Sr3Si5 in P-62m | DFT-PBEsol | c33: 84.93 GPa | c44: 37.18 GPa | isotropic Poisson ratio (VRH): 0.201 | longitudinal wave velocity of the polycrystalline aggregate: 5.364 km s⁻¹ | polycrystalline transverse sound velocity: 3.281 km s⁻¹ | Debye temperature (elastic): 371.2 K
InScO3 in R3c | DFT-PBEsol | c33: 229.0 GPa | c44: 71.18 GPa | isotropic Poisson ratio (VRH): 0.323 | longitudinal wave velocity of the polycrystalline aggregate: 6.898 km s⁻¹ | polycrystalline transverse sound velocity: 3.528 km s⁻¹ | Debye temperature (elastic): 511.2 K
Sc2Cd in P63/mmc | hybrid DFT (HSE06) | c33: 142.8 GPa | c44: 51.38 GPa | isotropic Poisson ratio (VRH): 0.210 | longitudinal wave velocity of the polycrystalline aggregate: 5.243 km s⁻¹ | polycrystalline transverse sound velocity: 3.178 km s⁻¹ | Debye temperature (elastic): 368.0 K
Rh3PtGa2 in P-3m1 | DFT-PBEsol | c33: 389.3 GPa | c44: 66.52 GPa | isotropic Poisson ratio (VRH): 0.405 | longitudinal wave velocity of the polycrystalline aggregate: 4.786 km s⁻¹ | polycrystalline transverse sound velocity: 1.909 km s⁻¹ | Debye temperature (elastic): 267.9 K
Pb4Si3C in P3m1 | HSE12 | c33: 134.9 GPa | c44: 28.20 GPa | isotropic Poisson ratio (VRH): 0.248 | longitudinal wave velocity of the polycrystalline aggregate: 3.782 km s⁻¹ | polycrystalline transverse sound velocity: 2.189 km s⁻¹ | Debye temperature (elastic): 242.7 K
TaReS3Te in P3m1 | rVV10 | c33: 69.75 GPa | c44: 12.26 GPa | isotropic Poisson ratio (VRH): 0.284
Ti3Zn2Al in P4/mmm | DFT-PBEsol | c33: 159.6 GPa | c44: 111.8 GPa | isotropic Poisson ratio (VRH): 0.312
YRu2Ga3 in P6/mmm | DFT-PBEsol | c33: 293.3 GPa | c44: 68.68 GPa | intraband plasma frequency ω_p (isotropic average): 3.901 eV | basal-plane Drude plasma energy ħω_p: 3.462 eV | bare c-axis plasma frequency ω_p,c: 4.657 eV | directionally averaged resistivity–mean free path product: 11.79 10⁻¹⁶ Ω m²